DFT results

| compound | space group | system | functional | remark | result |
|---|---|---|---|---|---|
| orthorhombic AlAgO<sub>2</sub> | - | - | LAK | - | hole mass (harmonic mean over directions) 2.434 m_e |
| tetragonal CsAuBr₃ perovskite | - | under biaxial strain of -1.6% in the (001) plane | revTPSS | - | hole mass (harmonic mean over directions) 0.148 m_e; energy relative to the unstrained cell 2.399 meV/atom; mean in-plane stress, positive in tension -0.697 GPa |
| orthorhombic Bi<sub>2</sub>GeO<sub>5</sub> | Cmc2<sub>1</sub> | +1% biaxial strain in the (100) plane | r²SCAN | - | hole mass (harmonic mean over directions) 1.503 m_e; energy relative to the unstrained cell 0.713 meV/atom; mean in-plane stress, positive in tension 1.053 GPa |
| monoclinic Ga<sub>2</sub>SeS | P2<sub>1</sub>/m | - | MS-PBEl | - | hole mass (harmonic mean over directions) 0.407 m_e |
| orthorhombic CuC<sub>2</sub>N<sub>3</sub> | Cmcm | - | PBEsol+D3 | doubtful | hole mass (harmonic mean over directions) 1.079 m_e |
| tetragonal TaNaF<sub>6</sub> | P4<sub>2</sub>/mcm | +6.75% shear strain between [001] and [110] | GLLB-SC | - | hole mass (harmonic mean over directions) 4.528 m_e |
| rhombohedral Sc<sub>2</sub>MgGeO<sub>6</sub> | R3 | - | r²SCAN | doubtful | hole mass (harmonic mean over directions) 2.321 m_e |
| alpha-Ga<sub>2</sub>O<sub>3</sub> | R-3c | - | rSCAN | - | hole mass (harmonic mean over directions) 1.373 m_e |
| hexagonal BiAuO<sub>2</sub> | P6<sub>3</sub>/mmc | - | PBEsol | - | hole mass (harmonic mean over directions) 1.489 m_e; shear modulus (Hill average) 13.90 GPa; Young's modulus (Hill average) 39.96 GPa; elastic constant C11 129.1 GPa; elastic constant C12 70.72 GPa |
| rhombohedral CsLaSeTe | R3m | - | BLYP | - | hole mass (harmonic mean over directions) 0.665 m_e; shear modulus (Hill average) 13.86 GPa; Young's modulus (Hill average) 34.84 GPa; elastic constant C11 45.72 GPa; elastic constant C12 14.01 GPa |
| BaCaScNbO6 | R3 | on the lattice of BaSrScNbO6 | r²SCAN | doubtful | hole mass (harmonic mean over directions) 3.234 m_e |
| CsPbIBr2 | Cmc21 | - | r²SCAN | - | hole mass (harmonic mean over directions) 0.825 m_e |
| orthorhombic Cl<sub>3</sub>F | Cmc2<sub>1</sub> | - | rev-vdW-DF2 | - | hole mass (harmonic mean over directions) 3.205 m_e |
| rhombohedral Pb<sub>2</sub>ScLiO<sub>6</sub> | R3 | - | HSE06 | doubtful | hole mass (harmonic mean over directions) 3.355 m_e |
| tetragonal HfMgO<sub>3</sub> | P4mm | - | LDA | doubtful | hole mass (harmonic mean over directions) 1.696 m_e |
| orthorhombic C<sub>3</sub>H<sub>20</sub>N<sub>4</sub>O<sub>10</sub> | Fmm2 | at 3 GPa | rVV10 | doubtful | hole mass (harmonic mean over directions) 5.291 m_e |